We ran r2SCAN+rVV10 shifted to the HSE06 gap on Se3SnSr2 (space group #15) and found that its refractive index at long wavelengths is 2.71, its electronic permittivity is 7.34, its refractive index at 589 nm is 3.29, its birefringence at long wavelengths is 0.242, its birefringence at 589 nm is 1.042 and its onset of direct absorption at 1 per μm is 2.24 eV. We ran r2SCAN+rVV10 on CdInSbTe (space group #160) and found that its distance to the next valence band is 0.00 eV. When Ba8InPd2 (space group #12) is calculated with r2SCAN, the mean Bader basin volume (Ba) is 39.7 Å³, the mean Bader basin volume (Pd) is 46.5 Å³ and the mean Bader basin volume (In) is 68.4 Å³. When PbCu3TeO7 (space group Pnma) is calculated with r2SCAN, the net magnetic moment is 0.00 μB/atom. We ran HSE06 on As4Ca3Ni3O16 (space group #14) and found that its sizes of the largest moments within atomic spheres (Ni) is 1.71 μB. When CaBiO3 (space group P21/c) is calculated with r2SCAN shifted to the HSE06 gap, the refractive index at 589 nm (perpendicular to the ab plane) is 2.89, the refractive index at 589 nm (along a) is 3.06 and the refractive index at 589 nm (along b) is 3.15. We ran r2SCAN+U on ZnScVO4 (space group C2/m) and found that its Neel temperature is 37 K, its mean field temperature is 71 K, its Curie Weiss temperature is -53 K, its magnon bandwidth is 22 meV, its fastest magnon speed is 9.4 km/s and its slowest magnon speed is 3.6 km/s. When F6MoPbRb (space group #74) is calculated with r2SCAN+U, the hole mass (along c) is 22 m_e, the hole mass (along b) is 28 m_e and the hole mass (along a) is 29 m_e. When Ba5Bi2O2 (space group #123) is calculated with r2SCAN+rVV10, the energy above hull is 42 meV/atom, the cohesive energy is 4.37 eV/atom, the density is 6.19 g/cm³ and the formation energy with spin-orbit coupling is -1.921 eV/atom. We ran r2SCAN on AgPbS3Y (space group #12) and found that its formation energy is -1.24 eV/atom. When Al2LaMg4 (space group #65) is calculated with r2SCAN, the states at the Fermi level is 0.43 per eV per atom. When CuOsZr3 (space group #63) is calculated with r2SCAN, the reflectance (450 nm) is 51 %, the reflectance (550 nm) is 55 %, the reflectance (633 nm) is 57 % and the reflectance (650 nm) is 57 %. We ran r2SCAN on La2Pd8Sb (space group #38) and found that its interband ε2 (3 eV) is 12 and its interband ε2 (5 eV) is 6.4. We ran r2SCAN on CoNi3Y3 (space group #12) and found that its net magnetic moment is 0.00 μB/atom. We ran r2SCAN on MgPtZn2 (space group #59) and found that its absorption of a small sphere in water (400 to 700 nm) is 23 μm²/μm³ and its absorption of a small sphere in water (700 to 1350 nm) is 3.3 μm²/μm³. We ran r2SCAN on Al4MnNi5 (space group #123) and found that its nearest neighbours (Ni–Al) is 2.47 Å and its nearest neighbours (Mn–Ni) is 2.52 Å. When Ca2AuIn7 (space group P-4m2) is calculated with r2SCAN, the volume is 26.7 Å³/atom. When Li2Ti2O5 (space group C2/m) is calculated with HSE06, the calculated least direct gap is 5.04 eV and the calculated band gap with spin-orbit coupling is 5.04 eV. We ran r2SCAN+rVV10 on C4H10O2SSn (space group #62) and found that its nearest neighbours (H–C) is 1.09 Å, its nearest neighbours (C–O) is 1.26 Å, its nearest neighbours (H–S) is 1.34 Å and its nearest neighbours (Sn–C) is 2.13 Å. When Nb14RhTa (space group #65) is calculated with r2SCAN, the interband ε2 (3 eV) is 18 and the interband ε2 (5 eV) is 18. We ran r2SCAN+SOC on YTa3O9 (space group P21/m) and found that its r2SCAN gap with the coupling is 3.86 eV. When As4Pd4Ti2Zr (space group #6) is calculated with r2SCAN, the elastic constant (C11) is 174 GPa, the elastic constant (C12) is 105 GPa, the elastic constant (C13) is 94.7 GPa, the elastic constant (C22) is 194 GPa, the elastic constant (C23) is 116 GPa and the elastic constant (C33) is 248 GPa. When Ca3GaNa3P4 (space group #186) is calculated with r2SCAN, the electrons per atom (filled shells, Ga 4s) is 1.0, the band centre from the valence band top (filled shells, Ga 4s) is -7.59 eV, the electrons per atom (filled shells, Ga 4p) is 2.2, the electrons per atom (filled shells, P 3p) is 4.6 and the band centre from the valence band top (filled shells, P 3p) is -1.63 eV. When MgPt6Y (space group #123) is calculated with r2SCAN, the bulk modulus is 195 GPa. We ran r2SCAN on Au3CuMg2 (space group #65) and found that its mean interband ε2 from 800 to 2500 nm is 27. We ran r2SCAN on Pt2RhV (space group #40) and found that its resistivity times mean free path along worst axis is 21.6 ×10⁻¹⁶ Ω m² and its spin polarisation of current is 50 %. We ran r2SCAN on BaEu2F8 (space group #12) and found that its mean Bader basin volume (Ba) is 23.2 Å³, its mean Bader basin volume (Eu) is 14.1 Å³ and its mean Bader basin volume (F) is 13.8 Å³. When BrHg2IS (space group #12) is calculated with r2SCAN+rVV10, the field gradient Vzz (S) is -11.0 ×10²¹ V/m², the field gradient's asymmetry (S) is 0.39, the quadrupole coupling size (S) is 18.5 MHz, the highest NQR line (S) is 9.46 MHz, the field gradient Vzz (I) is 47.8 ×10²¹ V/m² and the field gradient's asymmetry (I) is 0.51. When F3NbO (space group #19) is calculated with r2SCAN, the electron mass (along b) is 0.66 m_e, the electron mass (along c) is 4.5 m_e and the electron mass (along a) is 13 m_e. When AlRh2Sr2 (space group #71) is calculated with r2SCAN, the mean Bader charge (Sr) is 1.26 e, the mean Bader charge (Rh) is -1.92 e and the mean Bader charge (Al) is 1.33 e. When C12H10CdN2O8 (space group P2/c) is calculated with r2SCAN+rVV10, the mean electron effective mass is 3.30 m_e. We ran r2SCAN+rVV10 on AgPb2Cl6 (space group P42/mnm) and found that its field gradient Vzz (Ag) is -5.64 ×10²¹ V/m², its field gradient's asymmetry (Ag) is 0.14, its field gradient Vzz (Pb) is 6.90 ×10²¹ V/m² and its field gradient's asymmetry (Pb) is 0.44.